Calculations on monoclinic YSc2AlN4 in P2/m with r2SCAN meta-GGA (remark: doubtful: the cell and its end members may not have kept one structure) yield a mixing enthalpy with respect to Cmmm YSc3N4 and Cmmm YAl3N4 of 84.56 meV atom⁻¹.